Calculated properties

amorphous SiO2 surface with an OH density of 4.1 nm⁻², reaction O-[C6H15Si]* + HfCp(NMe2)3 → O-Hf(C5H5)(NMe2)2* + [C6H15Si]NMe2 (HfCp(NMe2)3 = (cyclopentadienyl)tris(dimethylamido)hafnium) at a full inhibitor layer of butyl(dimethylamino)dimethylsilane (bound by SiMe2(nBu)(NMe2) + H* → SiC6H15* + C2H7N; 2.1 per nm²), less one molecule per cell,, simulation cell cross-section 1.45 nm²
functional: optB88-vdW//r2SCAN+rVV10
remark: not checked against measurements; one patch of a glass that a learned potential made; the separated products may be too high; the slab has a lower form
ΔE_rxn (separated reactants → separated products): -0.45 eV

amorphous Zr2Al2O7 network, reaction Al-O + NH3 → Al-NH2 + H-O of one molecule with one Al-O bond, breaking one 1.79 Å bond picked to give a low-energy product, where the target Al has 4 bonds to O and the outgoing O has 2 to Al and 1 to Zr, the breaking one meeting the others at 112° and 135°
functional: r2SCAN+rVV10
remark: a learned potential made the glass; other bonds change too
zero-point correction ΔE_ZPE for the intact molecule adjacent to the bond before reaction (vs. isolated molecule and pristine glass): 0.20 eV

AlCl* + H* → Al* + HCl* on the Cu(111) surface
functional: r2SCAN+rVV10//rev-vdW-DF2
remark: this method puts whole depositions too far uphill
ΔE of reaction with adsorbates at infinite separation: 2.31 eV

a 2-atom Ir cluster on Al(111), lowest form found, including any reaction with the surface
functional: PBEsol
remark: the same calculation in r2SCAN+rVV10 missed its lab check; it reacts with the surface, and a lower structure may well be missing
Eb = [n E_adatom/slab − E_cluster/slab − (n − 1) E_slab]/n: 0.39 eV
excess energy per atom relative to the bulk metal: 0.43 eV
E_bind per atom, free-atom reference (positive = stable): 7.95 eV

two-atom system of uncharged Ti and Se in free space, lowest electronic state identified
functional: scalar-relativistic r2SCAN
gap from the lowest to the next electron configuration found with the atoms 0.9 Å apart: 0.38 eV
gap from the lowest to the next electron configuration found with the atoms 1 Å apart: 0.17 eV
gap from the lowest to the next electron configuration found with the atoms 1.1 Å apart: 0.26 eV
gap from the lowest to the next electron configuration found with the atoms 1.2 Å apart: 0.57 eV
gap from the lowest to the next electron configuration found with the atoms 1.3 Å apart: 0.36 eV
gap from the lowest to the next electron configuration found with the atoms 1.4 Å apart: 0.61 eV

loss of a C atom from CH2C* to the Al/Co-terminated CoAl(110) surface, leaving CH2* + C*
functional: rev-vdW-DF2
remark: this method missed its lab check
Ea from the adsorbed reactant: 1.98 eV

monoclinic β polymorph of Ga2O3 (C2/m) with Ga-site Sb doping (site fraction 4.17%, dopant density 1.6×10²¹/cm³), dopants: neutral and periodic, site neighbors: 6 O, lattice: undoped r2SCAN, site symmetry: m, SOC: off
functional: TASK on r2SCAN geometries
remark: not checked against measurements; another form is close in energy, and other methods may prefer it
EV(doped) − EV(undoped) with the host cores aligned: -0.026 eV
unfolded weight at the valence band edge Ev: 94 %
proportion of the VBM wavefunction residing on Sb: 0.3 %

two-atom system of uncharged Rb and Ta in free space, energies in the center-of-mass system, collision at zero impact parameter, lowest state found
functional: scalar-relativistic LDA
remark: not checked against measurements; lacks spin-orbit coupling, which matters here
minimum internuclear distance at a collision energy of 1 eV: 2.183 angstrom
minimum internuclear distance at a collision energy of 3 eV: 1.987 angstrom
minimum internuclear distance at a collision energy of 10 eV: 1.729 angstrom
minimum internuclear distance at a collision energy of 30 eV: 1.474 angstrom
minimum internuclear distance at a collision energy of 100 eV: 1.182 angstrom